Relaxed structures from a DFT study of interstitial C near the interface of SiO2 on 4H-SiC(11-20)

They can include metastable forms and reference structures, such as a clean host or a free molecule. Learned potentials proposed many of the starting structures, and made any amorphous part.

A periodic cell (C161H8O114Si212, charge -2), relaxed in HSE06:
495
Lattice="10.6618 10.0772 0 -10.6618 10.0772 0 0.455 0.5969 26.1351" pbc="T T T"
C 8.109 12.198 0.546
C -4.245 9.517 0.61
C 6.422 9.54 0.647
Si 2.804 10.217 0.649
Si -7.869 10.254 0.618
C 2.832 12.15 0.606
C -7.83 12.171 0.584
C -2.532 12.173 0.579
C -6.11 7.072 0.659
C 4.574 7.119 0.732
Si -4.316 7.623 0.67
Si 6.363 7.626 0.688
C -9.588 9.502 0.748
Si -2.539 10.282 0.74
Si 8.118 10.294 0.735
Si 4.573 15.262 0.732
Si -0.875 15.401 0.702
C -0.635 17.28 0.732
Si 1.054 2.638 0.76
C 0.952 4.531 0.796
C -4.323 4.594 0.843
Si 4.571 5.198 0.792
Si -0.717 5.344 0.805
C -0.597 7.207 0.772
C 1.079 9.509 0.777
Si 1.018 12.71 0.777
Si -4.341 12.824 0.763
Si 6.336 12.802 0.792
C 0.872 14.603 0.754
Si 1.191 7.665 0.922
C -4.321 14.662 0.916
Si 1.152 17.732 0.881
Si -1.628 2.728 2.146
Si 0.13 0.172 2.22
C -3.388 7.105 2.232
Si -6.953 7.715 2.243
Si -1.609 7.766 2.249
C -6.994 9.614 2.195
C 3.672 9.63 2.232
C 9.021 9.656 2.241
Si -5.221 10.237 2.151
Si 0.126 10.246 2.24
Si 5.448 10.228 2.176
Si 3.696 12.744 2.196
Si -6.959 12.758 2.167
Si -1.643 12.807 2.153
C 3.666 14.629 2.241
Si -1.619 17.836 2.235
C 0.128 2.057 2.263
C -1.628 4.618 2.287
C 3.665 4.55 2.305
Si -3.405 5.223 2.323
Si 1.919 5.161 2.31
C 7.28 7.11 2.263
Si 3.736 7.724 2.275
C -1.645 9.647 2.255
C -5.202 12.112 2.269
C 0.124 12.128 2.278
C 5.461 12.119 2.277
C -1.626 14.691 2.288
Si 1.875 15.234 2.264
Si -3.395 15.294 2.315
C 1.994 7.035 2.406
C 1.974 17.104 2.368
C -4.309 9.615 3.725
C 6.358 9.618 3.742
Si -7.86 10.249 3.742
C -7.866 12.136 3.746
C -2.529 12.162 3.74
C 8.135 12.165 3.729
Si 1.018 2.679 3.792
C -4.318 4.573 3.823
C 1.011 4.561 3.839
Si -0.747 5.211 3.819
Si 4.582 5.197 3.799
C -6.054 7.099 3.773
C -0.743 7.112 3.802
C 4.619 7.101 3.807
Si -4.285 7.734 3.763
Si 1.041 7.719 3.838
Si 6.386 7.727 3.778
C -9.632 9.608 3.766
C 1.028 9.61 3.784
Si 2.8 10.249 3.764
Si -2.538 10.274 3.766
Si 8.129 10.269 3.761
C 2.794 12.141 3.757
Si -4.314 12.767 3.779
Si 1.012 12.758 3.798
Si 6.353 12.76 3.79
C 1.019 14.637 3.822
C -4.308 14.653 3.842
Si -0.749 15.289 3.797
Si 4.568 15.278 3.777
C -0.74 17.192 3.791
Si 1.035 17.796 3.818
Si 0.135 0.168 5.302
C 0.128 2.058 5.33
Si -1.643 2.692 5.292
C -1.648 4.579 5.342
C 3.689 4.573 5.342
Si -3.422 5.209 5.338
Si 1.917 5.201 5.345
C -3.409 7.105 5.314
C 7.261 7.106 5.331
Si -6.962 7.726 5.302
Si -1.638 7.734 5.32
Si 3.705 7.723 5.319
C -6.973 9.613 5.293
C -1.65 9.624 5.311
C 3.69 9.615 5.309
C 9.017 9.625 5.306
Si -5.199 10.248 5.277
Si 0.131 10.247 5.314
Si 5.465 10.244 5.289
C -5.199 12.137 5.323
C 0.127 12.136 5.335
C 5.463 12.138 5.326
Si -6.977 12.761 5.288
Si -1.648 12.773 5.293
Si 3.685 12.762 5.296
C -1.638 14.659 5.338
C 3.689 14.652 5.322
Si -3.417 15.285 5.342
Si 1.915 15.281 5.331
C 1.926 17.176 5.348
Si -1.634 17.809 5.315
C 1.926 7.098 5.366
C -6.075 7.102 6.842
Si -4.302 7.73 6.839
Si 6.364 7.727 6.848
C -4.311 9.617 6.832
C 6.353 9.617 6.839
Si -7.862 10.246 6.83
Si 2.798 10.246 6.84
Si 8.129 10.249 6.837
Si -2.536 10.252 6.84
C -7.867 12.139 6.837
C -2.536 12.145 6.845
C 2.795 12.141 6.84
C 8.126 12.144 6.841
Si 1.019 2.685 6.859
C -4.309 4.577 6.872
C 1.022 4.574 6.881
Si -0.751 5.209 6.862
Si 4.582 5.205 6.861
C -0.746 7.106 6.861
C 4.59 7.101 6.857
Si 1.031 7.728 6.873
C -9.639 9.616 6.85
C 1.02 9.617 6.859
Si -4.314 12.766 6.852
Si 1.017 12.765 6.862
Si 6.35 12.764 6.855
C -4.306 14.654 6.88
C 1.026 14.653 6.873
Si -0.749 15.287 6.857
Si 4.58 15.285 6.851
C -0.742 17.184 6.858
Si 1.032 17.805 6.863
C 0.126 2.065 8.407
Si -1.649 2.69 8.381
C -1.641 4.579 8.396
C 3.691 4.574 8.4
Si -3.415 5.21 8.393
Si 1.917 5.207 8.404
C -3.41 7.105 8.38
C 1.922 7.104 8.407
C 7.255 7.105 8.388
Si -6.964 7.726 8.369
Si -1.636 7.731 8.385
Si 3.698 7.725 8.378
C -6.976 9.614 8.376
C -1.648 9.62 8.383
C 3.685 9.615 8.383
C 9.016 9.619 8.381
Si -5.202 10.247 8.37
Si 5.461 10.246 8.375
Si 0.128 10.251 8.389
C -5.204 12.141 8.396
C 0.126 12.144 8.41
C 5.458 12.141 8.396
Si -6.981 12.763 8.371
Si -1.65 12.769 8.382
Si 3.681 12.764 8.373
C -1.638 14.657 8.395
C 3.691 14.652 8.391
Si -3.413 15.286 8.397
Si 1.917 15.285 8.398
C 1.923 17.181 8.399
Si -1.633 17.807 8.383
Si 0.13 20.326 8.383
Si 1.013 2.69 9.946
C -4.301 4.577 9.934
C 1.029 4.577 9.946
Si -0.744 5.21 9.919
Si 4.586 5.204 9.926
C -6.068 7.099 9.897
C -0.737 7.105 9.921
C 4.595 7.099 9.905
Si -4.294 7.729 9.908
Si 1.034 7.731 9.93
Si 6.369 7.728 9.912
C -9.648 9.622 9.928
C -4.316 9.619 9.915
C 1.013 9.623 9.934
C 6.347 9.619 9.918
Si -7.87 10.243 9.91
Si -2.54 10.249 9.913
Si 2.791 10.244 9.915
Si 8.123 10.248 9.911
C -7.875 12.135 9.903
C -2.543 12.144 9.925
C 2.786 12.137 9.904
C 8.118 12.143 9.923
Si -4.319 12.766 9.933
Si 1.013 12.768 9.948
Si 6.343 12.765 9.933
C -4.3 14.654 9.938
C 1.031 14.656 9.942
Si -0.744 15.287 9.917
Si 4.585 15.282 9.921
C -0.735 17.182 9.919
Si 1.035 17.808 9.925
C -3.379 7.106 11.438
C 7.284 7.106 11.441
Si -6.955 7.714 11.421
Si 3.706 7.714 11.426
C 9.008 9.624 11.448
Si -5.22 10.253 11.446
Si 5.442 10.253 11.448
Si -6.995 12.758 11.429
Si 3.666 12.759 11.43
C 0.11 2.081 11.509
Si -1.66 2.692 11.456
C -1.627 4.58 11.453
C 3.697 4.563 11.462
Si -3.404 5.209 11.458
Si 1.931 5.211 11.474
C 1.932 7.106 11.46
Si -1.61 7.737 11.453
C -6.984 9.604 11.451
C -1.655 9.624 11.451
C 3.678 9.605 11.454
Si 0.12 10.261 11.469
C -5.219 12.145 11.478
C 5.443 12.145 11.478
C 0.11 12.16 11.513
Si -1.661 12.77 11.458
C 3.697 14.641 11.458
C -1.626 14.658 11.452
Si -3.404 15.286 11.461
Si 1.931 15.288 11.471
C 1.933 17.182 11.456
Si -1.609 17.814 11.451
Si 0.121 20.337 11.465
C -6.009 7.038 12.893
C 4.653 7.037 12.896
Si -4.277 7.742 12.944
Si 6.386 7.742 12.946
C -7.929 12.113 12.909
C 2.732 12.114 12.91
C -4.283 4.572 13.012
C 1.082 4.623 13.046
Si -0.71 5.233 12.961
Si 4.599 5.16 13.001
C -0.705 7.116 12.996
Si 1.076 7.746 13.006
C -4.358 9.632 12.98
C 0.998 9.623 13.005
C 6.304 9.633 12.98
Si -7.897 10.233 12.981
Si -2.579 10.229 12.979
Si 2.764 10.234 12.984
Si 8.084 10.229 12.977
C -2.579 12.127 12.991
C 8.082 12.126 12.988
Si -4.333 12.766 13.029
Si 6.329 12.766 13.029
C -4.283 14.649 13.015
C 1.082 14.701 13.044
Si 4.599 15.238 12.997
Si -0.711 15.311 12.96
C -0.704 17.193 12.994
Si 1.076 17.823 13.002
C 0.999 19.699 13.001
Si 1.015 2.725 13.056
Si 1.014 12.803 13.062
Si -1.685 2.735 14.432
Si -6.801 7.686 14.388
Si 3.862 7.687 14.391
Si -7.093 12.676 14.427
Si 3.569 12.677 14.427
Si -1.687 12.813 14.436
C -1.626 4.614 14.467
Si -3.376 5.305 14.485
C -3.399 7.165 14.492
C 2.08 7.21 14.525
C 7.264 7.166 14.492
Si -1.64 7.704 14.515
C -6.949 9.527 14.479
C 3.713 9.528 14.48
C -1.675 9.56 14.459
C 8.988 9.56 14.456
Si 0.033 10.221 14.504
Si 10.697 10.22 14.499
C -1.626 14.692 14.467
Si -3.377 15.383 14.488
C 2.079 17.287 14.523
Si -1.639 17.781 14.514
C 0.058 2.041 14.586
C 3.726 4.5 14.584
Si 1.994 5.33 14.589
Si -5.219 10.225 14.566
Si 5.443 10.227 14.566
C -5.306 12.122 14.556
C 0.056 12.12 14.596
C 5.355 12.124 14.557
C 3.726 14.579 14.582
Si 1.993 15.408 14.587
H -2.168 9.935 15.363
H 8.496 9.935 15.361
H -7.782 12.164 15.627
H 2.878 12.169 15.628
O -5.899 7.274 15.723
O 4.764 7.278 15.725
O -4.229 5.012 15.846
O 0.96 5.063 15.814
O -0.963 6.924 15.838
O -7.605 9.479 15.787
O -4.462 9.472 15.818
O 3.055 9.483 15.786
O 6.201 9.477 15.818
O -4.231 15.089 15.847
O 0.961 15.137 15.812
O -0.958 17.003 15.835
O 0.562 19.545 15.848
Si -0.645 5.317 15.9
O 0.56 9.466 15.851
O -5.184 12.77 15.851
O 5.475 12.774 15.852
Si -0.644 15.396 15.898
O 0.331 2.438 15.974
Si -4.364 7.828 15.963
Si 6.3 7.832 15.962
Si 1.784 8.411 15.952
O -2.215 12.429 15.957
O 8.454 12.424 15.953
O 0.321 12.512 15.988
Si -5.67 14.356 15.984
Si 4.991 14.361 15.98
Si 1.783 18.487 15.951
Si -0.978 2.813 16.932
Si -0.991 12.896 16.942
O -1.059 4.432 17.202
O -1.061 14.516 17.203
O 1.654 7.614 17.336
O 1.649 17.69 17.336
O 4.367 4.591 17.422
O -3.719 7.503 17.417
O 6.954 7.511 17.41
O 4.37 14.682 17.419
O -0.983 2.079 18.331
O -1.018 12.178 18.349
Si 1.717 7.793 18.94
Si -3.505 8.115 18.919
Si 7.179 8.113 18.914
Si 1.718 17.837 18.942
O -2.067 8.868 18.994
O 8.602 8.902 18.968
Si -6.115 14.334 18.988
Si 4.553 14.349 18.983
O -4.822 9.03 19.146
O -7.366 7.987 19.208
O 3.287 8.06 19.2
O 5.853 9.004 19.175
O 0.61 8.915 19.327
O -6.649 12.857 19.26
O 3.932 12.918 19.282
O 6.119 14.338 19.348
O -4.556 14.386 19.373
O 0.613 18.943 19.364
O -7.005 10.39 19.479
O 3.755 10.464 19.547
O 1.39 6.47 19.814
Si -6.288 9.009 19.825
O 1.404 16.502 19.81
Si -1.322 2.113 19.91
O 3.711 5.298 19.861
Si 4.388 9.036 19.853
Si -1.36 12.206 19.93
O 3.783 15.419 19.885
Si -0.83 9.209 20.01
Si -0.837 19.274 20.014
O 7.289 7.04 20.096
O -3.463 7.055 20.125
Si -7.338 11.764 20.197
Si 3.303 11.809 20.241
O -2.902 12.549 20.195
O 7.791 12.522 20.162
O 1.747 1.992 20.265
O 1.707 12.016 20.276
O -0.988 10.743 20.447
O 9.726 10.739 20.443
O -0.46 3.203 20.715
O -0.472 13.278 20.739
Si 6.877 13.748 20.653
Si -3.825 13.775 20.688
Si 2.457 5.709 20.788
Si 2.487 15.765 20.779
Si 1.016 2.974 21.32
O -2.946 4.859 21.325
Si 1.008 13.034 21.32
O 1.749 4.405 21.398
O -0.888 8.411 21.4
O -6.119 8.67 21.393
O 4.493 8.732 21.421
O 1.795 14.443 21.369
O -2.975 14.948 21.367
O -0.97 18.489 21.403
Si -3.479 6.354 21.585
Si -3.513 16.45 21.57
O -6.83 11.654 21.71
O -4.926 13.321 21.749
O 5.813 13.292 21.75
O 3.746 11.833 21.788
O 5.604 6.472 22
O 2.994 6.643 21.988
O 3.023 16.683 22.003
O -4.993 6.414 22.159
Si -6.266 7.393 22.379
Si 4.364 7.429 22.388
Si -5.637 12.19 22.649
O -2.505 6.983 22.703
Si 5.011 12.26 22.682
O -2.601 17.098 22.73
O 1.015 2.289 22.788
Si -1.62 8.327 22.835
O 1.037 12.378 22.801
Si -1.7 18.429 22.845
O -4.589 11.022 22.951
O 5.914 10.992 23.02
O -2.612 9.537 23.157
O 7.993 9.596 23.152
O -6.281 7.904 23.902
O 4.322 8.007 23.877
O -0.489 8.244 23.994
Si -3.357 10.734 23.955
Si 7.199 10.738 23.972
O -2.374 12.011 24.018
O 8.07 12.109 23.963
O -6.264 12.723 23.998
O 4.547 12.967 24.042
O -0.539 18.365 23.97
O -0.612 3.746 24.062
O -0.547 13.876 24.113
Si 0.879 3.116 24.181
Si 0.9 13.2 24.188
O 2.223 3.993 24.342
O 2.264 14.082 24.354
O -3.053 4.557 24.468
O -3.056 14.44 24.455
O 5.758 5.855 24.689
Si -2 3.298 24.778
Si -1.928 13.362 24.836
Si 3.744 3.709 25.038
Si 3.663 13.725 25.147
C 4.641 5.192 25.327
Si 3.983 8.308 25.419
Si -6.708 8.351 25.389
Si -0.338 8.948 25.439
O -4.147 10.431 25.373
O 6.487 10.489 25.427
Si -3.29 15.833 25.378
Si -0.393 19.045 25.423
Si -2.88 5.781 25.543
O -3.206 7.397 25.486
O 7.51 7.486 25.537
O -6.788 9.98 25.499
O 3.88 9.965 25.536
O 9.143 10.131 25.54
O 4.343 15.154 25.546
O 0.949 20.009 25.546
O 0.968 9.943 25.571
O -1.514 10.045 25.583
O 0.813 12.487 25.642
O 0.756 2.443 25.655
O -1.273 5.635 25.713
O 2.473 7.747 25.743
O -1.499 15.703 25.695
O 2.475 17.808 25.712
H -4.596 12.847 25.756
H 6.015 12.967 25.762
H 1.867 15.584 26.022
H 1.969 5.519 26.073
